Within r²SCAN with a full core hole, an O atom (neighbours Ga at 1.90 Å (which has 4 O), In at 2.20 Å (7 O), In at 2.21 Å (6 O), In at 2.57 Å (6 O); 3.27 Å from the defect) at an O vacancy (charge 0; the missing O was bonded to 2 Ga and 1 Zn; nearest metals Ga at 1.4 Å, Zn at 1.4 Å, Ga at 2.1 Å, Zn at 3.5 Å and Zn at 3.6 Å) in a-InGaZnO₄ obtained at a quenching rate of 3 K ps⁻¹ (remark: such values missed their lab check; a learned potential made the glass) is found to have an O K-edge NEXAFS onset shift referenced to the same atom without the defect of -0.18 eV and an O K-edge XAS spectral centroid relative to that of the same atom in the absence of the defect of 0.06 eV.